Simulation summary

[HSE06 on r2SCAN geometries] In-Ga-O in the amorphous phase (In:Ga at. ratio 1:2), O atom (neighbours Ga at 1.85 Å (which has 5 O), Ga at 1.91 Å (3 O), In at 2.12 Å (6 O); 2.61 Å from the defect) at an O vacancy holding one H (charge -1; as H on metal; the missing O was bonded to 2 Ga; nearest metals Ga at 1.4 Å, Ga at 1.7 Å, Ga at 2.6 Å, In at 2.9 Å and In at 3.5 Å) (remark: such values missed their lab check; a learned potential made the glass; metals trap two of the electrons, and in HSE06 such forms are almost never as stable as charge +1): quadrupole coupling C_Q of ¹⁷O = 5.13 MHz, field-gradient asymmetry η = 0.34
[r2SCAN+rVV10] uncovered (0001) face of ruthenium, band of the symmetric C-H stretch of CH3 bonded to C (one mode per cell) at the reacting site before the step Et* → CH2=CH2* + H* (earlier: Et is adsorbed alone), 1.0 nm² cell (remark: such values missed their lab check in r2SCAN+rVV10): harmonic wavenumber = 2993 cm-1, anharmonic wavenumber (Morse estimate) = 2863 cm-1, harmonic wavenumber with D in place of H = 2150 cm-1
[harmonic transition-state theory on rev-vdW-DF2] reaction Ni(CO)4* → Ni(CO)3* + CO* on Ni/Si-terminated NiSi(111) precovered with 5.2 Cl per nm², 1.16 nm² cell (remark: this method missed its lab check on clean surfaces' barriers; an adsorbed state may be short-lived; the barrier may be far too high, as the path may not begin at the reactant's lowest pose; the layer rearranges into a higher form than its reference, and a lower one may exist; the search may have missed a lower arrangement of the layer; the barrier may be far too high, as the top wasn't joined to the reactant; no saddle, as the path falls straight to the products; may be too fast, as any rise to the separated fragments isn't counted): log10 of the forward rate constant in s⁻¹ (200 °C) = 1.7, log10 of the forward rate constant in s⁻¹ (300 °C) = 3.3, log10 of the forward rate constant in s⁻¹ (400 °C) = 4.4
[rev-vdW-DF2//r2SCAN+rVV10] NO adsorbed on hydroxylated β-Ga2O3(010), with 5.8 terminal OH and 5.8 bridging OH per nm², coverage 0.73 per nm², intact (remark: not checked against measurements): adsorption energy (negative if bound) = -0.28 eV
[r2SCAN ΔSCF on r2SCAN+rVV10 geometries] bare Ir(111), Cl atom (bonded to W; Cl-W 2.35 Å) of intact adsorbed WCl6, coverage 0.98 per nm² (remark: not checked against measurements; at best metastable, as a reacted form is lower): initial-state part of the Cl 2p3/2 shift (relative to Cl bonded to W in gaseous WCl6, after adding the adsorbate-free surface's work function) = -0.84 eV
[ωB97M-V//ωB97X-D3(BJ)] the gas-phase abstraction Cu(Me-amd) + CH3 → Cu(CH3NC(CH2)NCH3) + CH4, Me-amd: N,N'-dimethylacetamidinate: Eckart tunneling factor at the highest transition state (100 °C) = 9.4, Eckart tunneling factor at the highest transition state (200 °C) = 3.7, Eckart tunneling factor at the highest transition state (300 °C) = 2.4, Eckart tunneling factor at the highest transition state (400 °C) = 1.9
[r2SCAN] Sn at the Σ3 (111)[1-10] symmetric tilt grain boundary (coherent twin) in fcc Rh, substituting for Rh, 5.33 solute atoms per nm² (remark: the solute's site lies off the boundary plane): shortest Sn-Rh distance = 2.69 Å, Bader charge of the Sn solute = 0.90 e, expansion normal to the boundary, relative to the clean one = 0.16 Å
[HSE06] monoclinic zirconia, Hf substituting for Zr next to Mg substituting for Zr (Hf(Zr)–Mg(Zr)), charge -1, spin 1/2, about C1 symmetry, nucleus: Zr with 7 O at 2.05 to 2.26 Å, 4.73 Å from the atom with the most spin (remark: this charge is never the stable one; the isotropic part lacks core polarization): axial ⁹¹Zr hyperfine coupling b (A∥ = a + 2b) = -0.78 MHz
[r2SCAN+rVV10] alpha-cristobalite SiO2 (101) surface carrying 4.9 × 10¹⁴ single silanols/cm², band of the O-H stretch of weakly hydrogen-bonded OH bonded to Si (one mode per cell) at the reacting site before the step O-HfCl3* + NH3 → O-HfCl2(NH2)* + HCl (earlier: HfCl4 binds at O-H and loses Cl as HCl), 1.6 nm² cell (remark: such values missed their lab check in r2SCAN+rVV10; rough for a hydrogen-bonded group): anharmonic wavenumber (Morse estimate) = 3591 cm-1
[PBEsol on HSE06 geometries] wurtzite aluminum nitride, Zn substituting for Al next to a H interstitial defect (Zn(Al)–H(i)), charge +1, spin 1/2, about Cs symmetry, nucleus: Zn with 1 H at 1.85 Å, 3 N at 1.89 to 2.04 Å and 2 Al at 2.62 to 2.63 Å, part of the defect, 2.04 Å from the atom with the most spin: quadrupole coupling eQVzz/h of ⁶⁷Zn = -41.2 MHz, net spin on the atom (in its Voronoi cell) = 0.060 electrons
[transition-state theory on r2SCAN+rVV10 with PBEsol's prefactor] a single Ag adatom at an A step (with a square microfacet) of Zr(0001) (remark: this method missed its lab check on barriers; the slab's magnetism may be an artefact): rate per path of descending the step by a hop (25 °C) = 1200 s⁻¹, rate per path of descending the step by a hop (100 °C) = 78000 s⁻¹, rate per path of descending the step by a hop (250 °C) = 9.4e+06 s⁻¹, rate per path of descending the step by a hop (400 °C) = 1.3e+08 s⁻¹
[optB86b-vdW on r2SCAN geometries] niobium disilicide (No. 180), Sn diffusing by the vacancy mechanism, on Si's site, paired with a vacancy of Si (remark: not checked against measurements; activation energies built on it missed their lab check): migration barrier (along [1-10]) = 0.90 eV, upper bound on the migration barrier (in all three dimensions) = 1.00 eV, top of the highest hop in which the guest moves (above the lowest guest-vacancy pair) = 0.65 eV
[one-shot HSE06 on r2SCAN+rVV10 orbitals and geometries] free-standing (100) slab of tetragonal (P42/nmc) Hf0.5Zr0.5O2 with 7 cation layers, indexed on a 3.6 × 3.6 × 5.2 Å cell, Hf and Zr in alternate planes, bare (remark: this method missed its lab check; it may have no barrier to the lower form; only metastable; the k-mesh can miss a band edge): ionisation energy (from the bulk band edge, mean of both faces) = 7.83 eV
[r2SCAN+rVV10 on rescaled r2SCAN geometries] tungsten carbide (No. 187), Cl bound to the C vacancy (remark: not checked against measurements; the small cell strains the interstitial, raising its energy): log10 of the vacancies per host atom needed to trap half of the Cl (100 °C) = -107.0, log10 of the vacancies per host atom needed to trap half of the Cl (400 °C) = -59.0, log10 of the vacancies per host atom needed to trap half of the Cl (800 °C) = -36.8
[r2SCAN] a-InGaZnO (In:Ga:Zn = 1:1:2), O atom (bonded to 2 In and 2 Zn; 3.69 Å from the defect) at an O vacancy with one H 2.1 Å away (charge -1; as H on metal; the missing O was bonded to 2 Ga and 1 Zn; the metals nearest to the vacant site are Ga at 1.4 Å, Ga at 1.4 Å, Zn at 2.1 Å, In at 3.1 Å and Zn at 3.1 Å) (remark: such values missed their lab check; a learned potential made the glass; metals trap two of the electrons, and in HSE06 such forms are almost never as stable as charge +1): quadrupole coupling C_Q of ¹⁷O = -2.69 MHz, field-gradient asymmetry η = 0.20
[r2SCAN+rVV10] amorphous Si4O5N2, reaction Si-O + H2 → Si-H + H-O of one molecule with one Si-O bond, at one 1.63 Å bond picked as typical, with the attacked Si bonded to 2 O and 2 N, and the leaving O to 2 Si at an angle of 152° to the bond (remark: this method missed its lab check on reaction energies; a learned potential made the glass): reaction energy (from the free gas and the empty glass, negative if favourable) = 2.10 eV